Calculated properties

Calculations on V3Ta2Al (P4/mmm) with PET-OMat-S (machine-learned potential) yield a bulk modulus K of 161 GPa.

Calculations on neptunium (Np) (P4/nmm, tetragonal) ((001) biaxial strain, ε = +2.4%) with SOGGA11 yield a lowest Γ-point phonon frequency excluding acoustic modes (imaginary reported as negative) of 58.16 cm^-1.

With HISS, we obtain for LuPdAl (Pnma, orthorhombic) an electronic density of states near the Fermi level (within about 0.4 eV) of 0.322 states/eV per atom.

Calculations on Pb2CaB6O12 (R-3, rhombohedral) with LDA yield a directional harmonic mean hole mass ⟨1/m_h*⟩⁻¹ of 1.465 m0.